Computed values

At the DFT (PBE) level, Fe3Se4 (triiron tetraselenide) (C2/m, no. 12) (ferromagnetic order) shows a density of states within about 0.4 eV of the Fermi energy of 0.833 states/eV per atom, a spin polarisation near the Fermi level of -21.43 % and a maximum atom-resolved spin moment of 1.202 Bohr magnetons. When Fe3Se4 (monoclinic, pseudo NiAs type, C2/m) is measured, the ordered moment is 2.27 μB (powder, for Fe, 4.2 K, Fe(2) site, 4(i), neutron diffraction).